Mg14GaSn (Amm2), neutral Mg vacancy (site 6 of 7), 32-atom cell
functional: r²SCAN
mean outward relaxation of the nearest neighbours around the defect: -0.038 Å
displacement d_max of the most displaced host atom: 0.183 Å

TaSi2 (tantalum disilicide) (P3112), Ge_{Ta}, 1 in 9
functional: r²SCAN
remark: doubtful: the average over energy may be far from the value at the Fermi level itself, and can even change the other way
DOS near EF (about ±0.4 eV): 0.279 states/eV per atom

Zr5Ge4 (P63/mcm), Mo_{Zr} (8-fold site), 1 in 20
functional: HSE06
remark: doubtful
ΔE_sub: 0.96 eV

WCrB (Immm), (100) surface, 7.6 Å film
functional: TASK
E_vac − EF: 4.08 eV

InAuZrTe3 (P21/m), (010) surface, 6.1 Å film
functional: PBEsol
specific surface energy: 0.47 J/m^2

GaAlAsSb (R3m), Mg_{Ga} (next to 4 As), 1 in 8
functional: r²SCAN
unit-cell edge length a: 4.182 Å
lattice constant c: 41.34 Å
mean dopant–neighbour distance over the 4 closest atoms: 2.587 Å
relative change in volume per atom: 0.549 %

Zr4N3O (Cmmm)
functional: HSE06
volume: 11.9 Å3/atom

Ga5AlN2P4 (Cm), P_{Ga} (q = 0) (site 5 of 5), 36-atom cell
functional: HSE06
calculated widest band gap in the vicinity of the Fermi level: 0.742 eV
calculated E_gap (HOMO-LUMO): 0.742 eV